Computed values

1. wurtzite AlN (space group P63mc), Ti on Al's site next to Zr on Al's site, charge +1, spin 1/2, about Cs symmetry, nucleus: Ti with 4 N at 1.94 to 2.07 Å, part of the defect and with the most spin: DD-PBE0 on HSE06 geometries (remark: transition-metal guests' couplings missed their lab check; the orbital term is left out, and may be large) ⁴⁷Ti anisotropic hyperfine coupling b (A∥ = a + 2b) 14.2 MHz